Within B2GP-PLYP-D3(BJ)//ωB97X-D3(BJ), the gas-phase dissociation n-Si4H10 → SiH3SiH2SiH2SiH2 + H (parent molecule: tetrasilane) (remark: not checked against measurements) is found to have a BDE at 0 K of 3.66 eV.
Within PBE0-D3(BJ)//ωB97X-D3(BJ), cleavage of the SiCl(OSiH₃)–Cl bond in gas-phase SiCl₂(OSiH₃) (remark: not checked against measurements) is found to have a BDE at 0 K of 2.93 eV.
Within r²SCAN+rVV10, the ligand transfer F* + TiCl4 → Cl* + TiFCl3, which hands Cl to a top Ga atom (originally bonded to 3 F and 2 O; already with 1 Cl in place of as many F) on fluorinated β-Ga₂O₃(010) with 11.6 F/nm² (1.37 nm^2 surface supercell) (remark: the surface is metastable, as it has a lower form) is found to have a ZPVE correction to the activation barrier from the adsorbed state of 0.00 eV, a zero-point vibrational energy correction to the TS energy, with separated reactants as the zero of energy of 0.03 eV and a ZPE correction to the adsorption energy before reaction of 0.03 eV.
The reaction AsH2C(CH3)3(g) → AsHC(CH3)3* + H* (dissociative adsorption) at neighbouring atoms of two dimers in one row (bare Ge and bare Ge) on bare silicon (001) wafer surface, 2×1 reconstructed (periodic surface cell, 2.36 nm²) was studied in r²SCAN+rVV10, where its TS distance between the As and Ge atoms that become bonded equals 2.44 angstrom, its TS distance between the H and Ge atoms that become bonded equals 1.81 angstrom, its TS bond length of the As–H bond that is cleaved equals 1.86 angstrom and its lower bound on the magnitude of the imaginary frequency at the transition state equals 761 1/cm.
Within r²SCAN, Zr substituting for Ni at the Σ5 (310)[001] symmetric tilt grain boundary in CsCl-type NiAl (most stable site, one solute atom per 0.78 nm²) is found to have a distance between the zirconium solute and its closest nickel neighbor of 2.66 angstrom, a distance between the zirconium solute and its closest aluminum neighbor of 2.70 angstrom and a Voronoi volume of the Zr solute of 15.7 Å3.
the aqueous reaction HF + Zr(OH)3(OHf(OH)3) → HfF(OH)3 + Zr(OH)4 (undissociated molecules at 1 mol/L in pure water, no explicit solvent) was studied in PBE0-D3(BJ)/SMD//B3LYP-D4 (remark: checked against only a few measurements; the continuum hydrates HF too weakly), where its Gibbs free energy change for the reaction at 25 °C equals -48.1 kJ/mol.
Al substituting for Si at the tetragonal MoSi₂(110)/Ti-terminated TiN(111) coincidence interface (1 solute per 0.71 nm², 4:9 surface unit cell match, twist angle 0.1°, TiN strain 0.9% and 0.6%) was studied in RPBE (remark: the same calculation in r2SCAN missed its lab check; an idealized interface, with no sites tried inside the TiN; the conductor would break within itself first), where its ΔW_sep per solute atom (Rice-Wang), solute on the TiN fracture surface, negative for embrittlement equals 1.04 eV.
Within r²SCAN+rVV10, the reaction [CH3O3S]* + Hf(NMe2)4 → NMe2* + [CH3O3S]Hf(NMe2)3 (Hf(NMe2)4 = tetrakis(dimethylamido)hafnium) at a full inhibitor layer of methanesulfonic acid (bound by MeSO3H + OH* → CH3SO3* + H2O; 3.4 per nm²) on amorphous SiO₂ surface bearing 4.1 OH groups per nm² (simulation cell cross-section 1.45 nm²) (remark: an unconfirmed saddle; one patch of a glass that a learned potential made; the slab has a lower form) is found to have a transition-state Hf–O distance (reacting atoms) of 3.26 angstrom, a transition-state N–Si distance (reacting atoms) of 2.79 angstrom, a transition-state Hf–N distance (reacting atoms) of 2.20 angstrom and a transition-state O–Si distance (reacting atoms) of 1.70 angstrom.
An O atom (neighbours Zn at 1.88 Å (which has 2 O), Zn at 1.89 Å (4 O), In at 2.14 Å (5 O); 3.3 Å from the defect) at an O vacancy (charge 0; the missing O was bonded to 2 In, 1 Ga and 1 Zn; nearest metals Zn at 1.5 Å, Ga at 1.6 Å, In at 2.3 Å, In at 2.6 Å and Zn at 3.8 Å) in low-density amorphous InGaZnO₄ (5.53 g/cm³) was studied in r²SCAN (remark: not checked against measurements; a learned potential made the glass; with the core hole its sign may differ), where its initial-state ΔBE(O 1s) vs. the O mean in the defect-free film equals -0.21 eV and its O 1s BE shift (initial state only, same atom, defective minus pristine) equals -0.26 eV.
Within transition-state theory on ωB97M-V//PBE0-D3(BJ), the gas-phase reaction Zr(NMe2)3(OEt) → Zr(NMe2)3(OH) + C2H4 (remark: not checked against measurements) is found to have a log10[k∞(200 °C)/s⁻¹] of -17.8, a log10[k∞(300 °C)/s⁻¹] of -12.3 and a log10[k∞(400 °C)/s⁻¹] of -8.5.
Within r²SCAN + dilute-defect thermodynamics, orthorhombic NiAl₃ [Pnma] (0.2 atomic percent excess aluminum) (remark: this method missed its lab check on diffusion in compounds; a lower path may exist) is found to have an effective activation energy for diffusion along b via the Al antisite-vacancy pair at 300 °C (formation + migration) of 2.37 eV and an effective activation energy for diffusion along b via the Ni antisite-vacancy pair at 300 °C (formation + migration) of 5.43 eV.
Within PBEsol, S on Ge's site next to Sb on Ge's site in diamond-cubic Ge [Fd-3m] (at the measured lattice, charge +1, C3v symmetry, local vibrational mode: the only one, 2-fold degenerate) is found to have a harmonic frequency calculated in the 64-atom host supercell with one k-point of 296 1/cm.
a substitutional silicon defect (Si_C) near the SiO₂-on-SiC interface (4H polytype, (112̄0) plane) (0.3 Å into the 4H-SiC from interface 2, at a site bonded to 1 O + 3 Si, Fermi level at the VBM of 4H-SiC, against Si and graphite) was studied in HISS (remark: one site in one model; not checked against measurements), where its defect formation energy E_f for q = +1 equals -0.33 eV and its defect formation energy E_f for q = 0 equals 1.26 eV.
the (0001) surface of AlN, three quarters of its topmost aluminum atoms capped by NH₂ and the remainder by NH₃, following adsorption of 1.0 HF per square nanometer (1.00 nm^2 surface supercell) was studied in r²SCAN+rVV10 (remark: the polar slab has an unscreened field), where its HOMO level of the slab's upper half relative to vacuum equals -4.93 eV and its lowest unoccupied state in the upper half of the slab, referenced to the vacuum level equals -0.74 eV.
Within rev-vdW-DF2, CH3CH2CH2C adsorbed on Si/Ti-terminated C54-TiSi2(131) (axes a < b < c) is found to have a q_ads (Bader) of -1.80 e, a work function change upon adsorption at one adsorbate per 1.11 nm² of -0.53 eV and a highest-frequency harmonic mode of the adsorbate of 3003 1/cm.
Within r²SCAN, hydrogen interstitial (H_i) in amorphous In-Ga oxide with In:Ga = 2:1 (independent structural model 8 with 180 atoms) (remark: a learned potential made the glass; not checked against measurements; the RPA puts such levels lower in energy; the trap may ionise in a larger cell) is found to have a (+1/-1) charge transition level below the conduction band minimum, between the most stable site of each charge state of -1.02 eV.
Interstitial Si in zinc-blende GaSb [F-43m] was studied in r²SCAN+rVV10, where its Bader charge of the Si atom in charge state +2 equals 0.19 e, its Bader charge of the Si atom in charge state +1 equals -0.02 e, its Bader charge of the Si atom in charge state 0 equals -0.14 e and its Bader charge of the Si atom in charge state -1 equals -0.21 e.
An ordered monolayer of the carboxylic acid C13H10O2 (R-COOH → RCOO* + ½ H2, R = biphenyl-4-yl) on bare (100) surface of TiN (molecular coverage 4.48 nm⁻², 2 per periodic cell) was studied in optB88-vdW on rev-vdW-DF2 geometries (remark: not checked against measurements), where its average reaction energy per adsorbate (uncoated surface and gas as reference, negative = favourable) equals -3.39 eV.
Within r²SCAN+rVV10, tetragonal (P42/nmc) ZrO₂ doped with Ta on 12.5% of the cation sites and charge-compensating vacancies on 3.12% of the cation sites (0 GPa, Zr₂₇Ta₄O₆₄ quasirandom supercell, single configuration) is found to have a volume/cation of 33.47 Å3.
Si dangling bond back-bonded to one Ge, one O and one Si near the interface of HfO₂/SiO₂ on Si₀.₇₅Ge₀.₂₅(001) pseudomorphically strained to Si (0.6 Å into the Si0.75Ge0.25 from interface 1, the upper (001) face of Si0.75Ge0.25 against SiO2, total charge 0, reaction: Si• + HF → Si-F + H) was studied in r²SCAN + transition-state theory with a kT/h prefactor (remark: one path at one site in one model; the released atom ends up bonded, not free; not checked against measurements), where its log10 of the reverse-reaction rate per second with zero-point vibrational energy correction, 125 °C equals -10.5 and its log10 of the reverse-reaction rate per second with zero-point vibrational energy correction, 400 °C equals -0.7.
electron-impact ion-pair formation from gas-phase SiFI giving SiF⁺ and I⁻ was studied in CCSD(T)//ωB97X-D3(BJ) (remark: not checked against measurements), where its 0 K thermochemical limit for the reaction equals 7.44 eV.
tetragonal (P42/nmc) HfO2 with Nd on 18.8% of the cation sites and compensating vacancies on 4.69% of the O sites (stress-free, one quasi-random Hf26Nd6O61 cell) was studied in r²SCAN+rVV10 (remark: not checked against measurements; the tetragonal cell is distorted, and is tetragonal only on average; nearer to cubic than to tetragonal), where its polycrystalline bulk modulus in the Hill approximation equals 177 GPa and its Hill average of the shear modulus, μH equals 74 GPa.
the second intermediate in the aqueous cleavage of the Ge-O bond of GeF3-OGe(OH)3 (a cluster model of GeO2) by HF (3 further explicit waters, etchant at 1 mol/L, associative path; at this point: adduct) was studied in B3LYP-D4/C-PCM, where its Ge–O_LG distance (LG: leaving group) equals 1.835 angstrom.
a superlattice of alternating (111) layers of perovskite SrTiO₃ and CaHfO₃ (3 and 1 cation planes in turn, stress-free, space group R3, pseudocubic axes a ≤ b ≤ c, single domain at 0 K and fixed strain) was studied in PBEsol (remark: the same calculation in r2SCAN+rVV10 missed its lab check; the cell is polar, so this may be a frozen ferroelectric's response; omits the quantum motion that keeps real SrTiO3 non-polar), where its minimum principal static relative permittivity equals 63.4, its intermediate principal value of the static permittivity tensor equals 73.1 and its static relative permittivity εr (maximum principal value) equals 73.6.